Calculated properties

| compound | space group | functional | result |
|---|---|---|---|
| In2Sc3P4N | Cm, #8 | r2SCAN | mean distance from N to its 6 nearest neighbours 2.533 Å; mean distance from P to its 6 nearest neighbours 2.731 Å |
| Y2ZrC2N | C2/m | r2SCAN | mean distance from N to its 6 nearest neighbours 2.424 Å; mean distance from C to its 6 nearest neighbours 2.464 Å |